DFT results

OFR2 predicts that Sn_As in gray arsenic (R-3m, rhombohedral) (on 1 of 54 sublattice sites) (remark: doubtful: it includes the strain energy of another functional's geometry) has a substitution energy E_sub of -0.17 eV.

GAM predicts that P_N (next to 3 Hf and 3 Mo) in HfZr2MoN4 (P3m1, trigonal) (on 1 of 16 sublattice sites) has a substitution energy E_sub of 0.44 eV.